Computed values

formula	system	method	remark	result
H/Ru(0001) (1 ML, fcc hollow)	C atom (in a molecule with no bond to the surface; bonded to 3 H and In; one of 3 alike) of intact adsorbed InMe3, coverage 0.99 per nm²	r²SCAN ΔSCF on r²SCAN+rVV10 geometries	its lab check passed, but had no case like this	C 1s core-level binding energy relative to E_F (calibrated against one experimental peak) 282.65 eV
bare β-Si3N4(10-10)	C atom (bonded to 2 H, C and Zn; C-C 1.52 Å, C-Zn 2.07 Å) of intact adsorbed ZnEt2, coverage 0.76 per nm²	r²SCAN ΔSCF on r²SCAN+rVV10 geometries	its lab check passed, but had no case like this; at best metastable, as a reacted form is lower	C 1s BE (vs. E_vac of the adsorbate-free surface, one-point calibration to experiment) 289.41 eV
clean Cu(111) surface	C atom (bonded to O and Co, and to Cu of the surface; one of 4 alike) of intact adsorbed Co2(CO)8, coverage 1.14 per nm²	PBEsol ΔSCF on r²SCAN+rVV10 geometries	its lab check passed, but had no case like this; at best metastable, as a reacted form is lower	C 1s core-level binding energy relative to E_F (calibrated against one experimental peak) 285.96 eV
Pt(111)-(2×2) with 0.25 ML of O in fcc sites	C atom (in C2H3O; bonded to O and C, and to O of the surface) of reacted acetic acid (split into C2H3O (on O and Pt) and OH (on Pt)), coverage 0.94 per nm²	r²SCAN ΔSCF on r²SCAN+rVV10 geometries	other products may be lower	C 1s core-level binding energy relative to E_F (calibrated against one experimental peak) 287.00 eV
a-SiO2 functionalized with OH at 4.1 groups/nm²	C atom (in a molecule with no bond to the surface; bonded to 3 H and C; one of 3 alike) of intact adsorbed tBuNH2, coverage 0.69 per nm²	r²SCAN ΔSCF on r²SCAN+rVV10 geometries	its lab check passed, but had no case like this; one small patch, and a learned potential made the glass; the surface is metastable, as it has a lower form; at best metastable, as a reacted form is lower	C 1s BE (vs. E_vac of the adsorbate-free surface, one-point calibration to experiment) 290.04 eV
bare cubic TaN(100), distorted	C atom (bonded to 3 H and C; one of 4 alike) of intact adsorbed SiH3(NiPr2), coverage 0.65 per nm²	r²SCAN ΔSCF on r²SCAN+rVV10 geometries	its lab check passed, but had no case like this; the thin slab distorts; the surface is metastable, as it has a lower form; the slab is probably too thin, so it may be 0.4 eV off; at best metastable, as a reacted form is lower; the hole is probably overscreened in this small cell	C 1s core-level binding energy relative to E_F (calibrated against one experimental peak) 285.67 eV
clean Ir(111) surface	C atom (in CO; bonded to O, and to Ir of the surface) of the adsorbed product of the step W(CO)6 → W(CO)5* + CO*, coverage 0.98 per nm²	r²SCAN ΔSCF on r²SCAN+rVV10 geometries	its lab check passed, but had no case like this; the product may have lower forms	C 1s core-level binding energy relative to E_F (calibrated against one experimental peak) 286.12 eV
hydroxylated monoclinic HfO2(-111), with 2.3 terminal OH and 2.3 bridging OH per nm²	C atom (in C5O5W; bonded to O and W; C-O 1.14 Å, C-W 2.07 Å; one of 4 alike) of the adsorbed product of the step W(CO)6 → W(CO)5* + CO, coverage 0.76 per nm²	r²SCAN ΔSCF on r²SCAN+rVV10 geometries	its lab check passed, but had no case like this; the product may have lower forms	C 1s BE (vs. E_vac of the adsorbate-free surface, one-point calibration to experiment) 292.11 eV